Computed values

GGA-PBE gives the (001) surface plane of θ-Al2O3 (10.9 Å thick film) an ionisation energy of 6.79 eV.
BLYP gives ordered Ta0.5Nb0.5C [P-6m2, hexagonal] (remark: doubtful: it includes the strain energy of another functional's geometry) a ΔE_f of -0.25 eV per atom.